First-principles data

crystal  symmetry  case  method  first-shell Y bond distance (max.) [Å]  ΔV/V_0 [%]
monoclinic YAcNa2S4  P2/m, no. 10  under 4.5 GPa pressure  HSE  2.760  -8.761